| Compound | Case | Theory | Remark | Kinetic energy of the chlorine atom's motion normal to the surface at 10.3 fs into the trajectory [eV] | Kinetic energy of the chlorine atom's motion normal to the surface at 19.3 fs into the trajectory [eV] | Kinetic energy of the chlorine atom's motion normal to the surface at 28.3 fs into the trajectory [eV] | Kinetic energy of the chlorine atom's motion normal to the surface at 38.8 fs into the trajectory [eV] | Kinetic energy of the chlorine atom's motion normal to the surface at 49.3 fs into the trajectory [eV] | Kinetic energy of the chlorine atom's motion normal to the surface at 59.8 fs into the trajectory [eV] |
|---|---|---|---|---|---|---|---|---|---|
| non-crystalline Si3N4 with NH2 and NH, rearranged, then with added HCl at an areal density of 3.4 nm⁻² | recoil ejection of Cl from the surface, kick along the outward normal to the Cl atom, which has no covalent bonds to the surface and lies 1.36 Å below the highest atom, 1.16 nm² cell at 0 K, one trajectory after a recoil of 5.67 eV | r²SCAN molecular dynamics | a learned potential made the glass | 5.47 | 5.15 | 4.81 | 4.42 | 4.07 | 3.77 |